- rhombohedral perovskite AlLaO3, Er substitutional on Al (ErAl): r2SCAN with HSE06 band edges highest stable charge 1 e, lowest stable charge 0.00 e
- electron-attachment-induced ligand dissociation of gaseous MoO2Cl2(thf) into MoO2Cl2⁻ and THF, thf: tetrahydrofuran: PBE0-D3(BJ)//ωB97X-D3(BJ) (remark: not checked against measurements) thermochemical threshold energy at 0 K -2.08 eV
- a Si vacancy with added 2 H near the interface of nitrided SiO2 on 4H-SiC(11-20), 2.2 Å into the 4H-SiC from interface 1: HISS (remark: one site in one model; the defect moves or rebonds away from this site; includes a wider rearrangement of the stack; a broken-symmetry spin state; the same calculation in HSE06 missed its lab check) transition level above valence band of 4H-SiC (+2/0) 0.76 eV
- O vacancy with added F near the amorphous Al2O3/amorphous SiO2 interface, at a depth of 0.5 Å in amorphous Al2O3 from interface 2: DFT-HSE06 (remark: one site in one model; includes a wider rearrangement of the stack; not checked against measurements) binding energy (positive if bound) relative to a free F atom (charge +1 before and after) 7.26 eV
- (101)-oriented alpha-cristobalite SiO2 with 4.9 Q3 Si-OH surface sites per nm², band of the umbrella of CH3 bonded to C (mixed with the C-C stretch of CH2 bonded to C and Ru; 4 modes per cell) at the reacting site after the step O-H* + Ru(EtCp)(dmpd) → O-Ru(dmpd)* + EtCpH (dmpd = 2,4-dimethylpentadienyl), A_cell = 1.6 nm²: r2SCAN+rVV10 (remark: such values missed their lab check in r2SCAN+rVV10; the product may have lower forms) harmonic wavenumber of the band's lowest mode 1381 cm-1, harmonic wavenumber of the band's highest mode 1405 cm-1
- β-Si3N4, C–Al defect pair (CN–AlSi), energetically preferred configuration in each charge state: DFT-r2SCAN (remark: the pair may not be bound; its two charges lie on unlike sites or axes; not checked against measurements) transition level above valence band (0/-1) 1.12 eV, pressure coefficient of the transition level's height above the valence band (0/-1) 18 meV/GPa, pressure coefficient of the transition level's depth below the conduction band (0/-1) -3 meV/GPa
- WSe2 monolayer, one impact of a neutral 25 eV Xe atom, at normal incidence, aiming point 0.1 Å from the highest-lying W atom, impact line 1.84 Å from a top Se and 1.87 Å from another top Se, slab temperature 0 K, depths taken below the host's highest atom, negative above it: r2SCAN molecular dynamics (remark: one trajectory, not a mean) kinetic energy of the projectile (at 1.3 fs) 25.03 eV, kinetic energy of the projectile (at 11.6 fs) 24.94 eV, kinetic energy of the projectile (at 22.3 fs) 24.19 eV, kinetic energy of the projectile (at 33.5 fs) 20.98 eV, kinetic energy of the projectile (at 46.2 fs) 12.22 eV, kinetic energy of the projectile (at 52.7 fs) 7.26 eV
- Ge–Ge bond oxidation in Ge(GeH3)(OH)2-GeH3 (a germanium cluster model) by H2SO5 in aqueous solution, microsolvated by 3 additional waters, 1 M etchant with its components preassociated, oxidation via a stepwise route: ωB97M-V/C-PCM//B3LYP-D4 (remark: this method missed its lab check; probably too high, as this functional overestimates saddles with a long O-O bond; ωB97M-V's barriers for Ge and SiGe are far above those from measured etch rates) Gibbs energy barrier at 25 °C (largest rise from the reactants or any minimum reached first) 108.2 kJ/mol, log10 of the Eyring rate per bond in s⁻¹ (25 °C, 1 mol/L of preassociated etchant) -6.2
- tetragonal (P42/nmc) ZrO2, clamped to the polar phase's (011) plane at +2% biaxial strain, in its own lowest orientation: HSE06 on r2SCAN+rVV10 geometries (remark: not checked against measurements) calculated band gap 5.74 eV
- SiH2CH3 adsorbed on Si-terminated CoSi2(111) precovered with 16.1 Si per nm², 1.12 nm² cell: rev-vdW-DF2 shortest bond from adsorbate Si to surface Si 2.37 Å, C-H bond length within the adsorbate 1.10 Å, C-Si bond length within the adsorbate 1.88 Å, Si-H bond length within the adsorbate 1.50 Å
- fluorine-terminated anatase TiO2(101) (5.2 terminal F/nm², 5.2 bridging F/nm²), surface F atom (bonded to Mo of the adsorbate; 0.4 Å above the adsorbate-free surface's top heavy atom) beside reacted MoO2Cl2 (turned into Cl2FMoO2 (with F from the slab, on F and Ti)), surface coverage 0.86 nm⁻²: r2SCAN on r2SCAN+rVV10 geometries (remark: other products may be lower) Bader charge of F (ground state) -0.58 e, Bader charge of F (with the core hole, counting its charge) 0.03 e
- pristine tungsten (110) substrate, intact adsorbed O2, surface coverage 0.88 nm⁻²: r2SCAN on r2SCAN+rVV10 geometries (remark: at best metastable, as a reacted form is lower) work function with the adsorbate 5.54 eV
- AlH(CH3)2* → AlH(CH3)* + CH3* on Al3Ta(110) with Al termination and a CH3O precoverage of 8.6 per nm², lateral cell area: 1.4 nm²: optB88-vdW//rev-vdW-DF2 (remark: the same calculation in rev-vdW-DF2 missed its lab check on clean surfaces' barriers; the surface itself rearranges; the layer rearranges into a lower form than its reference; an adsorbed state may be short-lived; the layer rearranges into a higher form than its reference, and a lower one may exist; the layer has a lower arrangement that the search missed; only an estimate, as no saddle converged) reverse activation barrier from the separately adsorbed products 1.16 eV
- conversion of surface-bound Al(CH3)3I and MoO2I into surface-bound Al(CH3)2I and MoO2(CH3)I on Mo(111): optB88-vdW//rev-vdW-DF2 (remark: this method puts whole depositions too far uphill; a pose with a barely broken bond is lower) reaction energy (each species adsorbed separately) -1.08 eV
- 1H-WS2 monolayer (free-standing) with two nearest-possible S vacancies on opposite faces, plus one H atom: RPBE-D3(0) on r2SCAN+rVV10 geometries (remark: r2SCAN+rVV10 missed the one such barrier measured; partly strain, at r2SCAN+rVV10's lattice constant) energy relative to the free atom (at the transition state for passing through) -1.78 eV, energy relative to ½ H2 (at the transition state for passing through) 0.50 eV, energy relative to an adatom on the pristine sheet (at the transition state for passing through) -1.32 eV
- reaction Cu(acac)2* → Cu(acac)* + acac* on Al-terminated θ-CuAl2(001), acac: acetylacetonate: r2SCAN+rVV10//rev-vdW-DF2 (remark: the same calculation in rev-vdW-DF2 missed its lab check; the surface itself rearranges; the saddle has no imaginary mode on a rigid slab; it probably has a faster way to split; an earlier saddle may be higher) activation barrier from the adsorbed reactant 0.55 eV
- otherwise unpassivated InSb(110) surface, reaction Cl* + H* → HCl(g) (recombinative desorption) at two top atoms that face each other across a trough (In-Cl and Sb-H), lateral cell area of 1.80 nm²: transition-state theory on RPBE//r2SCAN+rVV10 (remark: r2SCAN+rVV10 missed its lab check on barriers) log10 of the rate constant of crossing the barrier in s⁻¹ (300 °C) 9.5, log10 of the rate constant of crossing the barrier in s⁻¹ (400 °C) 9.9, log10 of the rate constant of crossing the barrier in s⁻¹ (500 °C) 10.3
- Ru(0001) covered by a quarter monolayer of hcp-hollow O in a (2×2) structure, band of the C-H stretch of CH3 bonded to N (the highest in wavenumber of 4 such; one mode per cell) at the reacting site after the step Hf(NMe2)4 → Hf(NMe2)3* + NMe2*, A_cell = 1.0 nm²: r2SCAN+rVV10 (remark: such values missed their lab check in r2SCAN+rVV10; the product may have lower forms) harmonic wavenumber 3094 cm-1, anharmonic wavenumber (Morse estimate) 2967 cm-1, harmonic wavenumber with D in place of H 2285 cm-1
- gaseous Hf(SiH3)(NMe2)3, name: tris(dimethylamido)(silyl)hafnium: binary-encounter-Bethe (BEB) theory on G0W0 levels//ωB97X-D3(BJ) (remark: not checked against measurements) peak total electron-impact ionization cross section 36.2 Å², electron energy at the peak of the ionization cross section 69 eV
- non-crystalline InGaZnO4 formed by cooling at 3 kelvin per picosecond, In atom (bonded to 6 O; to 5 O without the defect; 2.85 Å from the defect) at interstitial H (charge -1; as a hydroxyl; nearest metals Ga at 2.4 Å, Zn at 2.4 Å, In at 2.5 Å, In at 2.8 Å and Ga at 3.3 Å): DFT-r2SCAN (remark: such values missed their lab check, which had only other elements; a learned potential made the glass; it may ionize in a larger cell; metals trap two of the electrons, and in HSE06 such forms are almost never as stable as charge +1; includes a lasting rearrangement of the glass) quadrupole coupling C_Q of ¹¹⁵In -190 MHz, field-gradient asymmetry η 0.77
- a-InZnO (In:Zn = 1:2), O atom (bonded to 2 In and 2 Zn; 2.72 Å from the defect) at interstitial H (charge +1; as a hydroxyl; nearest metals Zn at 2.5 Å, In at 2.6 Å, Zn at 2.6 Å, Zn at 2.6 Å and In at 3.0 Å): HSE06 on r2SCAN geometries (remark: such values missed their lab check; a learned potential made the glass; includes a lasting rearrangement of the glass) quadrupole coupling C_Q of ¹⁷O -1.95 MHz
- wurtzite ZnO (space group P63mc), Ru on Zn's site, net spin 4 μB at charge +2 and 5 μB at charge +1, in a metastable form at charge +2: DD-r2SCAN (remark: a lower electronic state was found; one vibration describes it poorly; such barriers missed their lab check, and real ones can be far lower) classical capture barrier from the configuration-coordinate curves (electron capture at charge +2) 0.00 eV, Marcus capture barrier (electron capture at charge +2) 0.00 eV, classical capture barrier from the configuration-coordinate curves (hole capture at charge +1) 0.07 eV, Marcus capture barrier (hole capture at charge +1) 0.04 eV
- Si-O bond breaking by OH⁻(aq) in SiO2 modeled as a Si(OH)3-OSi(OSiH3)3 cluster, with 3 extra explicit water molecules and 1 M etchant, via an associative route: r2SCAN-D4/SMD//B3LYP-D4 (remark: this method missed its lab check) Gibbs energy barrier at 25 °C (largest rise from the reactants or any minimum reached first) 51.9 kJ/mol, log10 of the Eyring rate per bond in s⁻¹ (25 °C, 1 mol/L of etchant) 3.7
- Ru2Al3 (space group I4/mmm), antisite disorder, long-range order parameter 0.75, where 1 is ordered and 0 random, begun with parallel moments, atoms at rest, averaged over directions, two spin channels in parallel: PBEsol + Kubo-Greenwood (remark: not checked against measurements; spin mixing could raise it; the true value may be far higher, owing to localization; relaxed without spin) residual resistivity 291 μΩ cm